| Compound | Space group | System | Method | Remark | Result |
|---|---|---|---|---|---|
| cubic diamond (carbon) | - | Bi(C) defect, under the most favourable growth conditions for the dopant, Δμ_Bi = 0 eV and Δμ_C = 0.12 eV relative to the elemental phases | r2SCAN with HSE06 band edges | not converged with the cell's size; not checked against measurements | formation energy with Fermi level at valence band top (charge +1) 16.37 eV; formation energy with Fermi level at valence band top (charge 0) 20.75 eV; formation energy with Fermi level at valence band top (charge -1) 25.91 eV; formation energy with Fermi level in mid gap 19.02 eV |
| freestanding (001)-oriented HfO2 thin film 4 cation layers thick, cut from the ferroelectric orthorhombic Pca2_1 phase | - | polar axis [001], (1×2) surface cell of 52 Å², 1 O²⁻ per cell transferred from the P− to the P+ surface, signs refer to the as-cut polarization | HSE06 on r2SCAN+rVV10 geometries | not checked against measurements; the film left that phase as it relaxed, and what it became depends on the search; the k-mesh can miss a band edge | ionisation energy (polarization's positive face) 8.13 eV; ionisation energy (polarization's negative face) 7.83 eV; electron affinity (polarization's positive face) 3.39 eV; electron affinity (polarization's negative face) 3.10 eV; calculated band gap (counting any surface states) 4.74 eV |
| R-stacked 2L-MoSe2 halfway along the sliding coordinate connecting the AbA BcB and AbA CaC states | - | -4% equibiaxial strain, bottom-up stacking notation, uppercase anions | optB86b-vdW | not checked against measurements; sensitive to the choice of valence shells | energy relative to AbA BcB stacking 13.60 meV per unit cell; interlayer spacing between the facing atomic planes 3.356 Å |
| Si-on-C substitutional center near the interface of SiO2 with the polar basal planes of 4H-SiC | - | 0.4 Å inside 4H-SiC from interface 2, where its C face (000-1) meets SiO2, site bonded to 4 Si | HISS | one site in one model; the same calculation in HSE06 missed its lab check | transition level above valence band of 4H-SiC (+1/0) 0.48 eV |
| reaction Hf(N(CH3)2)N* → Hf(N(CH3)2)* + N* on Hf/N-terminated HfN(100) | - | - | rev-vdW-DF2 | the saddle has no imaginary mode on a rigid slab; the program warned about an electronic state | Hf-N distance in the transition state (breaking bond) 3.09 Å; net Bader charge on the adsorbate in the transition state -1.22 e; zero-point correction to the forward barrier -0.03 eV |
| adsorbed CH2NHC on the Ni-terminated (100) surface of δ-Ni2Si (axis convention b < a < c) | - | - | rev-vdW-DF2 | - | shortest bond from adsorbate C to surface Ni 1.89 Å; shortest bond from adsorbate C to surface Si 1.97 Å; shortest bond from adsorbate N to surface Ni 1.99 Å; longest C-N bond length within the adsorbate 1.49 Å; N-H bond length within the adsorbate 1.02 Å; C-H bond length within the adsorbate 1.10 Å |
| gas-phase reaction Al(iPr-amd)(CH3)2 → Al(CH3)3 + CH3CH(CH3)NCNCH(CH3)CH3 | - | iPr-amd: N,N'-diisopropylacetamidinate | PBE0-D3(BJ) | not checked against measurements | reaction enthalpy at 298 K 273.1 kJ/mol; reaction entropy at 298 K and 1 bar 209 J/(mol K) |
| amorphous In-Ga oxide (In:Ga = 3:1) | - | In atom (neighbours O at 2.05, 2.10, 2.11, 2.11 and 2.22 Å; nearest metal In at 3.16 Å; 4.99 Å from the defect) at an O vacancy (charge +1; the missing O was bonded to 2 In and 2 Ga; nearest metals Ga at 1.8 Å, Ga at 2.2 Å, In at 2.5 Å, In at 2.6 Å and In at 3.6 Å) | HSE06 on r2SCAN geometries | a learned potential made the glass; it may ionize in a larger cell; this form is never the stable one in HSE06 | net s spin on the atom (in its PAW sphere) 0.007 electrons; net p spin on the atom (in its PAW sphere) 0.002 electrons; net d spin on the atom (in its PAW sphere) 0.001 electrons |
| O-deficient site (V_O) with added N close to the a-Al2O3/a-InGa3Zn2O8 interface | - | 0.3 Å into the a-InGa3Zn2O8 from interface 1 | r2SCAN | one site in one model; not checked against measurements | binding energy (positive if bound) relative to a free N atom (charge +1 before and after) 3.29 eV; binding energy (positive if bound) relative to a free N atom (charge 0 before and after) 3.64 eV |
| adsorbed MoO2(CH3)I on Mo(111) | - | - | rev-vdW-DF2 | - | net Bader charge on the adsorbate -1.98 e; work function change on adsorption (one adsorbate per 1.2 nm²) 0.01 eV; highest harmonic wavenumber of the adsorbate 2782 cm-1 |
| the reaction Ru(CH3)Cl(CO)3* + H* → RuCl(CO)3* + CH4* on Ru(0001) | - | - | harmonic transition-state theory on r2SCAN+rVV10//rev-vdW-DF2 | the same calculation in rev-vdW-DF2 missed its lab check on barriers; a much lower path may exist | log10 of the forward rate constant in s⁻¹ (200 °C, per site at unit coverages) -1.3; log10 of the forward rate constant in s⁻¹ (300 °C, per site at unit coverages) 1.3; log10 of the forward rate constant in s⁻¹ (400 °C, per site at unit coverages) 3.1; log10 of the backward rate constant in s⁻¹ (300 °C, per site at unit coverages) -3.0 |
| P-doped stepped Rh(211) (one dopant atom on the Rh site 2.2 Å below the surface) | - | - | rev-vdW-DF2 | this method missed its lab check on pure metals | substitution energy (P taken from gaseous PH3 minus 3/2 H2, Rh returned to solid Rh) -0.84 eV; segregation energy (from the like site 4.5 Å deep, negative if this site is favored) -0.47 eV |
| CaCu5-type YCu5 | P6/mmm | - | PBEsol + Boltzmann transport | the same calculation in r2SCAN missed its lab check | phonon-limited resistivity at 295 K (along a) 13.5 μΩ cm; phonon-limited resistivity at 295 K (along c) 5.99 μΩ cm; phonon-limited resistivity at 295 K (averaged over directions) 9.51 μΩ cm |
| sublimation 1/2 Ga2(dmap)2(Me)4(s) → GaC7H18NO(g) | - | ordered model of a disordered molecular solid, space group P21/c, 4 formula units in the primitive cell, assumed isostructural with the indium analog | rev-vdW-DF2 | this method missed its lab check on differences between like compounds; this functional's sublimation energies depend on the pseudopotentials | static sublimation energy (no vibrations) 102.3 kJ/mol; sublimation enthalpy at 298 K (estimated as the static energy minus 2RT) 97.4 kJ/mol |
| hydroxyl-terminated α-Al2O3(0001), 15.3 bridging OH per nm² | - | reaction O-H* + SiHCl3 → O-SiHCl2* + HCl (first ligand exchange), 1.37 nm² simulation cell | RPBE//r2SCAN+rVV10 | r2SCAN+rVV10 missed its lab check on barriers | activation barrier (from the adsorbed state) 0.88 eV; transition-state energy (relative to the separated reactants) 1.09 eV; overall barrier (largest rise from any state to a later one, desorption included) 1.13 eV |
| clean TiN(100) | - | reaction ZnEt2 → C4H9Zn* + H* (by C-H scission, with the H going to the surface's N; ZnEt2 = diethylzinc), A = 1.16 nm², P = 10 Pa | transition-state theory on optB88-vdW//r2SCAN+rVV10 | r2SCAN+rVV10 missed its lab check on sticking probabilities; with estimated vibrations | log10 of the rate constant of the reaction from the adsorbed state in s⁻¹ (250 °C) 0.4 |
| amorphous SiO2 with 4.1 F per nm² | - | reaction aniline → NHPh* + H* (by N-H scission, opening one of the surface's Si-O bonds), 1.45 nm² cell | ωB97M-V//r2SCAN+rVV10 | not checked against measurements; one patch of a glass that a learned potential made; the slab has a lower form | reaction energy (from the separated reactants to the adsorbed products) -0.33 eV |
| single Nb adatom on a free-standing pristine 1H-WS2 monolayer | - | - | rev-vdW-DF2 on r2SCAN+rVV10 geometries | the same calculation in r2SCAN+rVV10 missed its lab check | energy relative to the free atom (at the transition state for passing through) 0.37 eV |
| tetragonal P4mm PbTiO3(001) slab between two TiN(001) contacts held at the same potential | - | 17 cation planes thick, ending in PbO, rock-salt TiN strained to fit the film, abrupt single-domain model | r2SCAN+rVV10 | the same calculation in HSE06 missed its lab check; the electrode is strained by up to 8.1%; carriers spilled into the film in r2SCAN+rVV10, so barriers and fields reflect a pinned band edge, not the interface | electron barrier (interface that the polarization points away from) -0.11 eV; electron barrier (interface that the polarization points toward) -0.05 eV; hole barrier (interface that the polarization points away from) 2.15 eV; hole barrier (interface that the polarization points toward) 2.09 eV |
| GaN (gallium nitride) | - | Sn(Ga)-H(i) associate, charge 0, Cs symmetry, local vibrational mode: the 3rd highest of 3 | PBEsol at r2SCAN's lattice | - | harmonic wavenumber (72-site cell, one k-point) 1131 cm-1 |
| Ti_Ga with added H near the a-HfO2/a-InGa3Zn2O8 interface | - | 3.0 Å into the a-InGa3Zn2O8 from interface 1 | r2SCAN | one site in one model; this method missed its lab check | O-H bond length (charge state +2) 1.009 Å; harmonic O-H stretch wavenumber (charge state +2) 2839 cm-1; anharmonic O-H stretch wavenumber (charge state +2) 2350 cm-1; harmonic O-D stretch wavenumber (charge state +2) 2067 cm-1; anharmonic O-D stretch wavenumber (charge state +2) 1816 cm-1 |
| [FeF2(OH)(H2O)3] in aqueous solution | - | distorted octahedral, sextet | B3LYP-D4/C-PCM with no outer waters | - | shortest bond length from Fe to F 1.878 Å; longest bond length from Fe to F 1.889 Å; bond length from Fe to hydroxide 1.885 Å; shortest bond length from Fe to water 2.203 Å; longest bond length from Fe to water 2.225 Å |
| Ti(CH3)Cl2* → Ti(CH3)Cl* + Cl* on the Si-terminated C54-TiSi2(111) surface | - | - | r2SCAN+rVV10//rev-vdW-DF2 | this method puts whole depositions too far uphill; a pose that displaces a surface atom is lower | reaction energy (each species adsorbed separately) 0.03 eV |
| TiB2 | P6/mmm | Cu migration by the vacancy mechanism, on Ti's site, paired with a vacancy of Ti | PBEsol on r2SCAN geometries | not checked against measurements; an upper bound; activation energies built on it missed their lab check | migration barrier (within the (001) plane) 4.87 eV; upper bound on the migration barrier (in all three dimensions) 8.76 eV; top of the highest hop in which the guest moves (above the lowest guest-vacancy pair) 0.72 eV |